First-principles data

compound & case & functional & remark & result \\
\hline
amorphous Ga-Zn-O with Ga:Zn = 1:2 & O atom (neighbours Ga at 1.86 Å (which has 5 O), Zn at 1.97 Å (4 O), Zn at 1.99 Å (4 O), Zn at 2.28 Å (3 O); 2.77 Å from the defect) at interstitial H (charge -1; as H on metal; nearest metals Zn at 1.6 Å, Ga at 2.9 Å, Zn at 3.0 Å, Zn at 3.2 Å and Ga at 3.4 Å) & HSE06 on r²SCAN geometries & such values missed their lab check; a learned potential made the glass; usually not the lowest form at this charge & nuclear quadrupole coupling constant C_Q of ¹⁷O -3.91 MHz; quadrupole asymmetry parameter η 0.10 \\
amorphous In-Ga oxide (In:Ga = 1:1) & O atom (bonded to 3 Ga; 1.66 Å from the defect) at interstitial H (charge -1; as a hydroxyl; nearest metals Ga at 2.4 Å, In at 2.5 Å, In at 2.6 Å, Ga at 2.6 Å and Ga at 2.8 Å) & HSE06 on r²SCAN geometries & such values missed their lab check; a learned potential made the glass; it may ionize in a larger cell; metals trap two of the electrons, and in HSE06 such forms are almost never as stable as charge +1; includes a lasting rearrangement of the glass & nuclear quadrupole coupling constant C_Q of ¹⁷O 4.97 MHz \\
amorphous In-Zn-O with In:Zn = 2:1 & O atom (bonded to 3 In and 1 Zn; 3.70 Å from the defect) at interstitial H (charge -1; as a hydroxyl; nearest metals In at 2.4 Å, In at 2.5 Å, In at 2.6 Å, Zn at 2.6 Å and In at 2.9 Å) & HSE06 on r²SCAN geometries & such values missed their lab check; a learned potential made the glass; the structure isn't a minimum in HSE06; it may ionize in a larger cell; metals trap two of the electrons, and in HSE06 such forms are almost never as stable as charge +1; includes a lasting rearrangement of the glass; the sign means little, as η is near 1 & nuclear quadrupole coupling constant C_Q of ¹⁷O -2.35 MHz \\
amorphous In-Ga-O with In:Ga = 1:2 & O atom (neighbours Ga at 1.80 Å (which has 4 O), In at 2.09 Å (5 O), In at 2.17 Å (6 O); 2.52 Å from the defect) at an O vacancy holding one H (charge -1; as H on metal; the missing O was bonded to 1 In and 3 Ga; nearest metals Ga at 1.4 Å, Ga at 2.0 Å, Ga at 2.3 Å, In at 3.1 Å and Ga at 3.3 Å) & r2SCAN & such values missed their lab check; a learned potential made the glass; metals trap two of the electrons, and in HSE06 such forms are almost never as stable as charge +1 & nuclear quadrupole coupling constant C_Q of ¹⁷O 4.47 MHz; quadrupole asymmetry parameter η 0.70 \\
amorphous Ga-Zn-O with Ga:Zn = 1:5 & O atom (bonded to 4 Zn at 1.95 to 2.03 Å) (the lower in coupling of 2 such), melt-quench model no. 7, without defects & r²SCAN with semicore states & such values missed their lab check; a learned potential made the glass & nuclear quadrupole coupling constant C_Q of ¹⁷O -1.64 MHz \\
amorphous In-Ga-Zn oxide (In:Ga:Zn = 2:1:1) & O atom (neighbours Ga at 1.84 Å (which has 4 O), In at 2.15 Å (5 O), In at 2.16 Å (6 O); 3.11 Å from the defect) at an O vacancy with one H 2.1 Å away (charge -1; as H on metal; the missing O was bonded to 2 In and 1 Ga; the metals nearest to the vacant site are Ga at 1.5 Å, In at 1.7 Å, In at 2.3 Å, Ga at 3.8 Å and In at 3.9 Å) & LAK on r²SCAN geometries & such values missed their lab check; a learned potential made the glass; metals trap two of the electrons, and in HSE06 such forms are almost never as stable as charge +1 & nuclear quadrupole coupling constant C_Q of ¹⁷O -3.84 MHz; quadrupole asymmetry parameter η 0.73 \\
amorphous In-Ga-Zn oxide (In:Ga:Zn = 1:4:1) & O atom (bonded to 2 Ga and 1 Zn at 1.85 to 1.99 Å), defect-free, quenched sample 3 & LAK on r²SCAN geometries & such values missed their lab check; a learned potential made the glass & nuclear quadrupole coupling constant C_Q of ¹⁷O 5.34 MHz \\
amorphous Ga-Zn-O with Ga:Zn = 5:1 & O atom (bonded to 2 Ga and 1 Zn; 3.42 Å from the defect) at an O vacancy (charge 0; the missing O was bonded to 2 Ga and 1 Zn; nearest metals Ga at 1.3 Å, Zn at 1.8 Å, Ga at 2.4 Å, Ga at 2.9 Å and Zn at 3.5 Å) & LAK on r²SCAN geometries & such values missed their lab check; a learned potential made the glass & nuclear quadrupole coupling constant C_Q of ¹⁷O 4.95 MHz \\
amorphous In-Zn-O with In:Zn = 1:1 & O atom (bonded to 2 In and 2 Zn; 3.30 Å from the defect) at an O vacancy (charge +2; the missing O was bonded to 4 In; nearest metals In at 2.6 Å, In at 2.7 Å, In at 2.7 Å, In at 2.8 Å and Zn at 3.4 Å) & LAK on r²SCAN geometries & such values missed their lab check; a learned potential made the glass; includes a lasting rearrangement of the glass & nuclear quadrupole coupling constant C_Q of ¹⁷O -3.85 MHz \\
amorphous In-Ga-O with In:Ga = 3:1 & O atom (bonded to 3 In and 1 Ga; 3.51 Å from the defect) at an O vacancy holding one H (charge +1; as H on metal; the missing O was bonded to 3 In; nearest metals In at 2.2 Å, In at 2.5 Å, In at 2.6 Å, In at 2.8 Å and Ga at 3.0 Å) & r2SCAN & such values missed their lab check; a learned potential made the glass & nuclear quadrupole coupling constant C_Q of ¹⁷O 2.17 MHz; quadrupole asymmetry parameter η 0.64 \\
amorphous In-Ga-Zn oxide (In:Ga:Zn = 1:3:6) & O atom (bonded to 2 Ga and 1 Zn; 3.03 Å from the defect) at an O vacancy holding one H (charge +1; as H on metal; the missing O was bonded to 4 Zn; nearest metals Zn at 2.0 Å, Zn at 2.0 Å, Zn at 2.9 Å, Zn at 2.9 Å and Zn at 3.3 Å) & HSE06 on r²SCAN geometries & such values missed their lab check; a learned potential made the glass & nuclear quadrupole coupling constant C_Q of ¹⁷O 5.99 MHz \\
amorphous In-Ga-O with In:Ga = 1:5 & O atom (bonded to 2 In and 2 Ga; 3.27 Å from the defect) at interstitial H (charge +1; as a hydroxyl; nearest metals Ga at 2.3 Å, Ga at 2.5 Å, In at 2.5 Å, Ga at 2.6 Å and Ga at 3.0 Å) & HSE06 on r²SCAN geometries & such values missed their lab check; a learned potential made the glass & nuclear quadrupole coupling constant C_Q of ¹⁷O 4.06 MHz \\
amorphous oxide with a metal composition of In:Ga:Zn = 2:1:3 & O atom (bonded to 3 In and 1 Ga; 2.23 Å from the defect) at interstitial H (charge -1; as a hydroxyl; nearest metals Zn at 2.5 Å, Zn at 2.5 Å, In at 2.7 Å, Ga at 2.7 Å and Zn at 3.2 Å) & r2SCAN & such values missed their lab check; a learned potential made the glass; it may ionize in a larger cell; metals trap two of the electrons, and in HSE06 such forms are almost never as stable as charge +1; the sign means little, as η is near 1 & nuclear quadrupole coupling constant C_Q of ¹⁷O 2.70 MHz; quadrupole asymmetry parameter η 0.99 \\
amorphous In-Zn oxide (In:Zn = 1:3) & O atom (bonded to 1 In and 3 Zn; 3.54 Å from the defect) at an O vacancy holding two H (charge 0; as two H on metals; the missing O was bonded to 1 In and 3 Zn; nearest metals In at 2.0 Å, Zn at 2.1 Å, Zn at 2.1 Å, Zn at 2.3 Å and In at 3.3 Å) & r2SCAN & such values missed their lab check; a learned potential made the glass & nuclear quadrupole coupling constant C_Q of ¹⁷O 2.53 MHz; quadrupole asymmetry parameter η 0.68 \\
amorphous oxide with a metal composition of In:Ga:Zn = 5:1:3 & O atom (bonded to 4 In; 3.45 Å from the defect) at an O vacancy with one H 2.4 Å away (charge -1; as H on metal; the missing O was bonded to 2 In, 1 Ga and 1 Zn; the metals nearest to the vacant site are In at 1.5 Å, In at 1.8 Å, Zn at 2.6 Å, Ga at 2.9 Å and Zn at 3.7 Å) & r2SCAN & such values missed their lab check; a learned potential made the glass; it may ionize in a larger cell; metals trap two of the electrons, and in HSE06 such forms are almost never as stable as charge +1 & nuclear quadrupole coupling constant C_Q of ¹⁷O -1.13 MHz; quadrupole asymmetry parameter η 0.11 \\
amorphous In-Ga-O with In:Ga = 2:1 & O atom (neighbours Ga at 1.93 Å (which has 4 O), In at 2.11 Å (5 O), In at 2.23 Å (5 O), In at 2.31 Å (6 O); 2.26 Å from the defect) at an O vacancy holding one H (charge +1; as H on metal; the missing O was bonded to 4 In; nearest metals In at 2.1 Å, In at 2.1 Å, In at 2.4 Å, In at 2.5 Å and Ga at 3.4 Å) & r2SCAN & such values missed their lab check; a learned potential made the glass & nuclear quadrupole coupling constant C_Q of ¹⁷O 2.73 MHz; quadrupole asymmetry parameter η 0.51 \\